Simulation summary

We ran r²SCAN on a slab cut parallel to the (110) plane of Sr2MgZn (around 8 angstroms thick, outermost magnesium swapped out for thallium) and found that its WF is 2.99 eV.